Task: estimate the r²SCAN+rVV10 with HSE06 band edges result for a nitrogen dopant on a tellurium site (N_Te) in Ag2CdGeTe2Se2 (space group C2) (in the growth that favours it most).
Answer: ΔH_f (E_F = E_VBM + E_g/2) 3.28 eV